Simulation summary

Crystal; Symmetry; Case; Method; Remark; Result
trigonal SnPt2S6; P-31m; ε_biax = +1% in the (0001) plane; GW (G₀W₀@PBE); -; calculated band gap 1.43 eV
1T-ferrous chloride; -; C2/m before relaxation; LDA (VWN); doubtful: it includes the strain energy of another functional's geometry; energy relative to the R-3m phase -0.14 meV atom⁻¹
monoclinic Co2PtNi; C2/m; ε_biax = +2.4% in the (001) plane; PBEsol; -; "cell length a 8.638 Å; b-axis length 2.655 Å; cell length c 4.287 Å; volumetric mass density 12.85 g cm⁻³; mean NN distance 2.484 Å; shortest Co–X distance (X in the first shell) 2.446 Å"
orthorhombic Ba2TiPbO6; Amm2; uniaxial strain ∥ [100]: -4.5%, transverse dimensions constant; PBEsol; -; "mean NN distance 2.087 Å; shortest Ti–X distance (X in the first shell) 1.821 Å; longest Ti bond length in the first coordination shell 1.857 Å"